{"compound": "H-terminated Si(110) (one H per surface Si atom)", "system": "etch step (*Si)(*SiH)2SiH + NH3(g) → (*SiH)2SiH(NH2) + *SiH (NH3 breaking the Si-Si back bond), 1.25 nm² cell", "method": "transition-state theory on HSE06-D3(BJ)//r²SCAN+rVV10 with a ωB97M-V cluster correction", "remark": "r2SCAN+rVV10 missed its lab check on barriers", "log10 of the rate of passage through the TS in s⁻¹ per free site from the gas-phase reactant at 1 Torr and 25 °C": -16.2, "log10 of the rate of passage through the TS in s⁻¹ per free site from the gas-phase reactant at 1 Torr and 250 °C": -8.3, "log10 of the rate of passage through the TS in s⁻¹ per free site from the gas-phase reactant at 1 Torr and 600 °C": -3.9, "log10(k/s⁻¹) for barrier crossing from the adsorbed state at 25 °C": -10.7}
{"compound": "the reaction Zn(C2H5)F* → ZnF* + C2H5* on Ru(0001)", "method": "rev-vdW-DF2", "remark": "the saddle is mainly another motion than the bond's breaking", "transition-state Zn–C bond length for the bond being broken [Å]": 2.06, "imaginary frequency of the transition state (magnitude, rigid slab) [cm⁻¹]": 81, "net Bader charge of the adsorbate at the transition state [e]": -0.29, "ZPE correction to Ea,fwd [eV]": -0.03}
{"compound": "Ga–O bond cleavage in the gallium silicate cluster model [Ga(OH)3–OSi(OH)3]⁻ by aqueous H3PO4", "system": "3 further explicit waters, etchant at 1 mol/L, a path on which the metal first binds the new group", "method": "ωB97M-V/SMD//B3LYP-D4", "remark": "this method missed its lab check; no saddle was found, so a constrained structure stands in for it; includes the metal's uptake of water; the metal may hold too few waters; forms with a further bridge, which can be much lower, were left out", "electronic energy of TS3 (Ga-O bond cleavage) relative to the separated reactants [kJ/mol]": -90.2}
{"compound": "SiF3I adsorbed on Si-terminated PtSi(011) (axes b < a < c)", "method": "RPBE//rev-vdW-DF2", "remark": "the same calculation in rev-vdW-DF2 missed its lab check", "surface binding energy of the adsorbate, Eb (negative if bound) [eV]": 0.18, "formation energy (gas-phase reference states: HF, SiH4, HI, H2) [eV]": -3.80}
{"compound": "4H-SiC", "space_group": "P63mc", "system": "point defect Mg_Si, 4H polytype, charge -1, spin 1/2, on the quasi-cubic site of Si, about Cs symmetry, nucleus: C with 4 Si at 1.87 to 1.90 Å, 5.92 Å from the atom with the most spin, mean of 2 alike", "method": "DFT-HSE06", "smallest-magnitude principal value of the ¹³C hyperfine tensor [MHz]": -0.55, "intermediate-magnitude principal value of the ¹³C hyperfine tensor [MHz]": -0.56, "largest-magnitude principal value of the ¹³C hyperfine tensor [MHz]": 7.34, "core spin-polarisation contribution to the ¹³C Fermi contact term [MHz]": -2.96}
{"compound": "the reaction Co(tmeda)Cl* → CoCl* + tmeda* on Co/Si-terminated CoSi(100)", "system": "tmeda: tetramethylethylenediamine", "method": "rev-vdW-DF2", "remark": "this method missed its lab check; the barrier may be far too high, as the path may not begin at the reactant's lowest pose; DFT didn't follow the whole path", "ETS − EIS, with the adsorbed reactant as initial state [eV]": 0.85}
{"compound": "atomic Si adsorbed on Si-terminated Mo3Si(110)", "method": "optB88-vdW//rev-vdW-DF2", "remark": "the same calculation in rev-vdW-DF2 missed its lab check", "energy of formation from SiH4(g) and H2(g) [eV]": -0.39}
{"compound": "CoI* dissociation to Co* and I* on the Si-terminated CoSi2(111) surface", "method": "rev-vdW-DF2", "remark": "this method missed its lab check", "ETS − EIS, with the adsorbed reactant as initial state [eV]": 0.34}
{"compound": "amorphous Si2N2O with 1.7 NH2, 3.4 OH and 3.4 NH per nm²", "system": "reaction O-H* + SiH3Cl → O-SiH3* + HCl, 1.18 nm² cell, gas at 10 Pa", "method": "transition-state theory on r²SCAN+rVV10", "remark": "this method missed its lab check on sticking probabilities; its edge-sharing tetrahedra may be unusually reactive; one patch of a glass that a learned potential made; the slab has a lower form; with estimated vibrations", "activation energy of the reaction from the adsorbed state, from the local Arrhenius slope at 250 °C [eV]": 0.65, "log10 of the frequency factor for reaction of the adsorbed molecule in s⁻¹ at 250 °C": 11.8, "log10 of the first-order rate constant for reaction of the adsorbed species, in s⁻¹, at 250 °C": 5.5, "common logarithm of the rate coefficient for the reverse process (per second) at 250 °C": 6.4, "log10 of the reactive uptake coefficient at 250 °C": -7.0}
{"compound": "bare TiN(100) slab", "system": "reaction MoCl5 → MoCl4* + Cl* at a full inhibitor layer of acetylacetone (enol) (bound by Hacac → C5H7O2* + ½ H2; 3.4 per nm²), 1.78 nm² cell", "method": "optB88-vdW//r²SCAN+rVV10", "remark": "not checked against measurements; a product has no bond to the surface, and might desorb", "adsorbed-product state energy with respect to the isolated reactants [eV]": -1.79}
{"compound": "gaseous Ta(allyl)Cl4", "method": "PBE0-D3(BJ)", "shortest center-to-ligand Ta-C distance [Å]": 2.206, "d_max(Ta-C), center to ligand [Å]": 2.765, "shortest center-to-ligand Ta-Cl distance [Å]": 2.271, "d_max(Ta-Cl), center to ligand [Å]": 2.326, "IAO atomic charge at the Ta center [e]": 1.34, "Bader partial charge on the Ta centre [e]": 2.52}
{"compound": "the reaction Zr(Cp)* → Zr* + (Cp)* on Si-terminated ZrSi2(021) (axes c < a < b)", "method": "optB88-vdW//rev-vdW-DF2", "remark": "the same calculation in rev-vdW-DF2 missed its lab check; the saddle has no imaginary mode on a rigid slab; the surface itself rearranges; DFT didn't follow the whole path", "ETS − EIS, with the adsorbed reactant as initial state [eV]": 3.05}
{"compound": "an isolated pair of neutral Mg and Re atoms", "system": "lowest electronic state found, the interaction energy over the bare nuclei's repulsion", "method": "scalar-relativistic r²SCAN", "remark": "not checked against measurements; lacks spin-orbit coupling, which matters here", "screening function χ at an internuclear separation of 2.6 Å": -5.84e-05}
{"compound": "gas-phase reaction Y(hmds)3 → Y(hmds)2 + hmds", "system": "hmds: bis(trimethylsilyl)amido", "method": "PBE0-D3(BJ)", "remark": "not checked against measurements; the functionals disagree widely", "enthalpy of bond dissociation at 298 K [kJ/mol]": 493.0, "ΔS_rxn at 298 K and 1 bar [J/(mol K)]": 257}
{"compound": "Ce-alloyed polar Pca2₁ Hf0.5Zr0.5O2 with Ce on 6.25% of cation sites", "system": "(001) film at 0% biaxial strain, one quasi-random Hf15Zr15Ce2O64 cell, single domain, axis 1 the long one and 3 along the polarization as counted from fluorite", "method": "DFT-r2SCAN", "remark": "not checked against measurements", "d33,f (clamped film, out-of-plane) [pm/V]": -3.75}
{"compound": "a free-standing (-101) film of 8 cation layers cut from monoclinic (P21/c) ZrO2", "system": "with 1 × (O replaced by NH) on each face per 35 Å² cell", "method": "PBEsol on r²SCAN+rVV10 geometries", "remark": "not checked against measurements; sensitive to the arrangement of H", "magnitude of the vacuum potential step across the slab [eV]": 0.00}
{"compound": "Ga/Ta-codoped ZrO2 in the antipolar Pbca phase, 6.25 cation% Ga and 6.25 cation% Ta", "system": "stress-free, one quasi-random Zr28Ga2Ta2O64 cell", "method": "DFT (LDA)", "remark": "not checked against measurements", "smallest pseudocubic lattice constant [Å]": 4.960, "pseudocubic lattice parameter bpc, with apc ≤ bpc ≤ cpc [Å]": 5.010, "length of the longest pseudocubic cell edge [Å]": 5.184}
{"compound": "a-Ta2O5 (4.7 OH/nm²)", "system": "reaction Ru(chd)(CO)3 → Ru(chd)(CO)2* + CO (Ru(chd)(CO)3 = tricarbonyl(1,3-cyclohexadiene)ruthenium), 1.27 nm² cell, gas at 10 Pa", "method": "transition-state theory on ωB97M-V//r²SCAN+rVV10", "remark": "r2SCAN+rVV10 missed its lab check on sticking probabilities; a lower path may exist; one patch of a glass that a learned potential made; the slab has a lower form", "common logarithm of the net per-site reaction rate in s⁻¹ at 150 °C, competition from other reactions ignored": -7.7, "common logarithm of the net per-site reaction rate in s⁻¹ at 250 °C, competition from other reactions ignored": -6.5, "common logarithm of the net per-site reaction rate in s⁻¹ at 350 °C, competition from other reactions ignored": -5.6, "common logarithm of the net per-site reaction rate in s⁻¹ at 450 °C, competition from other reactions ignored": -5.0}
{"compound": "gallium- and scandium-doped Pca2_1 Hf0.5Zr0.5O2 with the two dopants on 6.25% and 6.25% of the cation sites respectively and 3.12% of the O sites vacant for charge compensation", "system": "stress-free, one quasi-random Hf14Zr14Ga2Sc2O62 cell, single domain, axis 1 the long one and 3 along the polarization as counted from fluorite", "method": "DFT-PBEsol", "remark": "not checked against measurements; a more distorted form of the stress-free polar phase is lower", "piezoelectric strain coefficient d33 [pm/V]": -2.9, "piezoelectric strain coefficient d31 [pm/V]": -4.2, "piezoelectric strain coefficient d32 [pm/V]": -2.5, "piezoelectric strain coefficient d15 [pm/V]": -3.6, "piezoelectric strain coefficient d24 [pm/V]": 8.4, "effective thin-film piezoelectric constant d33,f, clamped in plane, along c [pm/V]": -4.90}
{"compound": "the aqueous cleavage of the Si-H bond of Si(GeH3)(OH)2-H (a cluster model of SiGe) by F⁻", "system": "3 further explicit waters, etchant at 1 mol/L, an alternative to the lowest path found, associative path", "method": "ωB97M-V/C-PCM//B3LYP-D4", "remark": "this method missed its lab check", "Gibbs free energy barrier at 25 °C (largest rise from the reactants or any preceding minimum) [kJ/mol]": 63.7}
{"compound": "WF6 on the clean bixbyite Y2O3(111) surface", "system": "coverage 0.52 per nm², intact", "method": "ωB97M-V//r²SCAN+rVV10", "remark": "not checked against measurements", "adsorption energy, negative when adsorption is favourable [eV]": -3.26}
{"compound": "β-Si3N4(0001) (NH2: 6.0 nm⁻², NH: 6.0 nm⁻²)", "system": "band of the twist of NH2 bonded to Hf and Si (one mode per cell) at the reacting site after the step N-H* + Hf(NMe2)4 → N-Hf(NMe2)3* + HNMe2, 1.5 nm² cell", "method": "rev-vdW-DF2", "remark": "such values missed their lab check in r2SCAN+rVV10; the product may have lower forms", "harmonic vibrational frequency [cm⁻¹]": 922}
{"compound": "solid In(CH2tBu)2(acac) (CH2tBu has SMILES CC(C)(C)[CH2-])", "system": "molecular crystal, space group P-1, 2 formula units per primitive cell", "method": "rev-vdW-DF2", "volumetric mass density [g/cm³]": 1.430, "lowest optical phonon frequency at Γ [cm⁻¹]": 32}
{"compound": "gas-phase reaction LaCp3(C2H4) → LaCp3 + C2H4", "method": "r²SCAN-D4//PBE0-D3(BJ)", "remark": "not checked against measurements", "enthalpy of bond dissociation at 298 K [kJ/mol]": 35.3}